DFT results

Within r²SCAN+rVV10, at 0 K, by one route, GaAlO3 (Pna21) is found to have a spontaneous polarization P_s of 22.0 μC/cm2.

Within r²SCAN+rVV10, zircon ThGeO4 is found to have a crystal density of 7.14 g/cc, an energy above the lowest-energy combination of other phases of 18 meV atom⁻¹ and an atomisation energy per atom of 6.69 eV atom⁻¹. When it is measured, the density is 7.16 g/cm³ (zircon (β), X-ray density).

Zn(N3)2 (C2) was studied in r²SCANh, of the electrons alone, at long wavelengths, where its birefringence magnitude equals 0.397 and its n equals 1.680.

Sr2Pb3O8 (C2/m) was studied in r²SCAN, where its maximum directional lattice thermal conductivity at room temperature from the Boltzmann transport equation with r2SCAN equals 6.71 W/mK.